Simulation summary

Calculations on orthorhombic Ga2 S1 Te2 (space group Imm2, orthorhombic) with SG4 yield a calculated minimum direct energy gap of 1.465 eV.
Calculations on a (010)-oriented surface of orthorhombic Lu2 S2 Te1 (space group Immm, orthorhombic) (10.4 Å film) with HISS yield a calculated minimum direct energy gap of 3.188 eV.
Calculations on a (010)-oriented surface of monoclinic Ag4 Se4 Si1 (space group Cm, monoclinic) (8.8 Å film) with HISS yield a calculated minimum direct energy gap of 1.361 eV.
With HSE, we obtain for a (10-10)-oriented surface of hexagonal Cu1 Mg1 P1 (space group P-62m, hexagonal) (21.7 Å film) a calculated minimum direct energy gap of 0.489 eV.